compound  symmetry  case  method  remark  result
Zn-O cleavage step in wet etching of In, Ga, Zn or Sn oxide (e.g. IGZO or ITO) with aqueous HCl (cluster model Zn(OH)(H2O)2-OGa(OH)2(H2O))  -  3 further explicit waters, etchant at 1 mol/L, its parts already together, a path on which the metal first binds the new group  r2SCAN-D4/SMD//B3LYP-D4  this method missed its lab check; the metal has fewer neighbors than in many solids, so may react far more easily than its film; the metal may hold too few waters; ωB97M-V's barriers on metals are below measured ones; forms with a further bridge, which can be much lower, were left out  maximum Gibbs energy rise from the reactants or any minimum to a later transition state at 25 °C 21.7 kJ/mol; log10 of the pseudo-first-order Eyring rate constant per bond in s⁻¹ at 25 °C and 1 mol/L preassociated etchant 9.0
Al,F-codoped polar orthorhombic HfO2 (Pca2₁) with Al on 6.25% of cation sites and F on 3.12% of anion sites  -  stress-free, one quasi-random Hf30Al2O62F2 cell, single domain, axis 1 the long one and 3 along the polarization as counted from fluorite  r²SCAN  not checked against measurements  piezoelectric tensor component d33 -1.8 pm/V; piezoelectric tensor component d31 -7.0 pm/V; piezoelectric tensor component d32 -0.9 pm/V; piezoelectric tensor component d15 -9.8 pm/V; piezoelectric tensor component d24 8.3 pm/V; d33,f (clamped film, along c) -3.68 pm/V
cubic Al  Fm-3m  Ti_Al-N_i pair, 108-site supercell  r²SCAN  not checked against measurements; the interaction reaches far, so further shells and periodic images may matter  binding energy E_b in the most energetically favorable arrangement identified (positive values indicate attraction) 0.133 eV
gaseous SbH2(NCO)⁻  -  doublet, anion of: dihydrido(isocyanato)antimony  ωB97X-D3(BJ)  -  ZPE 0.661 eV; lowest harmonic frequency 55 cm^-1; highest harmonic vibrational frequency 2218 cm^-1